First-principles data

According to DFT (r2SCAN), Y₂CoNiC [#123] has an average QTAIM atomic volume of Y of 15.4 Å^3, an average QTAIM atomic volume of Co of 17.0 Å^3, an average QTAIM atomic volume of Ni of 25.2 Å^3 and an average QTAIM atomic volume of C of 13.0 Å^3.